Simulation summary

According to PBE0-D3(BJ)//ωB97X-D3(BJ), the gas-phase dissociative ionization e⁻ + Ta(O)H(OiPr)2 → TaH(OiPr)2⁺ + O + 2 e⁻ (remark: not checked against measurements) has a thermochemical threshold at 0 K of 14.12 eV.
According to B2GP-PLYP-D3(BJ)//ωB97X-D3(BJ), the gas-phase dissociative ionization e⁻ + HfEt(NMe2) → HfEt⁺ (rearranged) + NMe2 + 2 e⁻ (remark: not checked against measurements; the spin-orbit correction may lower a closed shell slightly too much) has a thermochemical threshold at 0 K of 10.38 eV.
At the PBE0-D3(BJ)//ωB97X-D3(BJ) level, fragmentation of a free TiO molecule into Ti⁺ + O⁻ by inelastic electron scattering (remark: not checked against measurements) shows a thermochemical threshold at 0 K of 11.97 eV.
At the ωB97M-V//ωB97X-D3(BJ) level, the gas-phase dissociative ionization e⁻ + W(CO)4(CNMe) → W(CO)3(CNMe) + CO⁺ + 2 e⁻ (CNMe: methyl isocyanide) (remark: not checked against measurements) shows a thermochemical threshold at 0 K of 16.04 eV.
According to CCSD(T)//ωB97X-D3(BJ), the gas-phase ion-pair dissociation e⁻ + AlHCl → AlH⁺ + Cl⁻ + e⁻ (remark: not checked against measurements) has a thermochemical threshold at 0 K of 8.36 eV.
According to PBE0-D3(BJ)//ωB97X-D3(BJ), the gas-phase dissociative ionization e⁻ + SiMeCl3 → SiCl3⁺ + CH3 + 2 e⁻ (remark: not checked against measurements) has a thermochemical threshold at 0 K of 11.81 eV.
According to r2SCAN-D4//ωB97X-D3(BJ), the gas-phase dissociative ionization e⁻ + AuMe(PF3) → Au(PF3)⁺ + CH3 + 2 e⁻ (remark: not checked against measurements) has a thermochemical threshold at 0 K of 10.55 eV.
According to r2SCAN-D4//ωB97X-D3(BJ), the gas-phase dissociative electron attachment e⁻ + IrHF3 → IrF3 + H⁻ (remark: not checked against measurements) has a thermochemical threshold at 0 K of 1.87 eV.
At the CCSD(T)//ωB97X-D3(BJ) level, the dissociative ionization channel Ir(allyl)(g) + e⁻ → Ir⁺(g) + allyl(g) + 2 e⁻ (remark: not checked against measurements; a large triples correction; includes a large, rough spin-orbit shift; a ground state's spin is unsure) shows a thermochemical threshold at 0 K of 11.94 eV.
At the CCSD(T)//ωB97X-D3(BJ) level, the gas-phase EI fragmentation SeOF4 + e⁻ → [SeF4]⁺ + O + 2e⁻ (remark: not checked against measurements) shows a thermochemical threshold at 0 K of 14.45 eV.
According to CCSD(T)//ωB97X-D3(BJ), the gas-phase ion-pair formation e⁻ + GeMeI → GeMe⁺ + I⁻ + e⁻ (remark: not checked against measurements) has a thermochemical threshold at 0 K of 6.90 eV.
According to PBE0-D3(BJ)//ωB97X-D3(BJ), the gas-phase ion-pair formation e⁻ + Mo(cod)(CO)2 → Mo(CO)2⁻ + cod⁺ + e⁻ (cod: 1,5-cyclooctadiene) (remark: not checked against measurements) has a thermochemical threshold at 0 K of 10.06 eV.